Simulation summary

crystal  symmetry  system  functional  remark  result  experiment
PbSrZr2O6  Amm2  -  WC  doubtful  electron effective mass m* 0.92 m_e  -
Al2Ir  P4/mmm, No. 123  -  DFT-PBE  -  density 7.899 g/cc; nearest-neighbor distance averaged over all atoms 2.565 angstrom; cell parameter a 4.286 angstrom; cell length c 2.817 angstrom; mean Al-site bond distance (CN = 5) 2.615 angstrom  -
RuSc  Pm-3m, No. 221  in the unit cell of ScPt  DFT-PBE  -  DOS within ~0.2 eV of EF 1.083 states/eV per atom; Fermi velocity averaged over the Fermi surface 4.542 10⁵ m/s; arithmetic mean of the Voigt and Reuss shear moduli 40.18 GPa; polycrystalline Young's modulus (Hill) 106.2 GPa; elastic modulus C11 178.9 GPa; elastic modulus C12 58.60 GPa  unstrained RuSc (B2, Pm-3m): Young's modulus = 155 GPa
Ge2As2Te5  P-3m1, No. 164  +2.4% biaxial strain parallel to (0001)  HSE06@PBE  doubtful: the step to a band edge, which was taken from another method's bands, may not hold here  calculated smallest valence-to-conduction band gap at the same k-point 0.547 eV  -
ScKO2  R-3m, No. 166  -  SevenNet-0 (machine-learned potential)  -  E_f -2.8 eV/atom  -
Sr2CuSbO6  Fm-3m  -  DFT-PBEsol  -  atomic volume 12 A^3/atom  -
In8Te3Se2S3  P4mm  -  DFT-PBE  -  calculated VBM–CBM gap 0.0 eV  -
Mg2ZnO3  P-3m1  +1% biaxial strain in the (0001) plane  revTPSS  -  atomic volume 10 A^3/atom  -